Computed values

hydroxylated monoclinic HfO2(-111), with 2.3 terminal OH and 2.3 bridging OH per nm², surface Hf atom (bonded to 6 O, and to O of the adsorbate; 1.9 Å below the adsorbate-free surface's top heavy atom) beside the adsorbed product of the step O-Ta(NMe2)4* + H2O → O-Ta(NMe2)3(OH)* + HNMe2 (earlier: Ta(NMe2)5 binds at O-H and loses NMe2 as HNMe2), coverage 0.76 per nm²; r2SCAN on r2SCAN+rVV10 geometries (remark: the product may have lower forms); Q_Bader of Hf (ground state): 2.65 e; final-state partial charge on Hf from Bader analysis, including the charge of the core hole: 2.80 e